DFT results

PBEsol run on Q³ α-cristobalite SiO2(101) surface (4.9 SiOH nm⁻²), band of the symmetric C-H stretch of CH3 bonded to In (2 modes per cell) at the reacting site after the step Hf-O-H* + InMe3 → Hf-O-InMe2* + CH4 (earlier: HfCl4 binds at O-H and loses Cl as HCl, then H2O replaces the grafted group's Cl with OH, releasing HCl (three times)), computational cell 1.6 nm² in area (remark: not checked against measurements; noisy force constants; the product may have lower forms) finished: infrared band strength per cell for out-of-plane polarisation = 4.1 km/mol